## NaBiS₂ (space group R3̄m, No. 166)
PBE+D3 results
average volume per atom: 24 Å³/atom

## Zn₂SeS (space group P3m1, No. 156), neutral sulfur-on-selenium antisite defect (S_Se) (site 1 of 2), 32-atom supercell, elemental reference states
LDA results
remark: doubtful: it includes the strain energy of another functional's geometry
formation enthalpy: -0.4 eV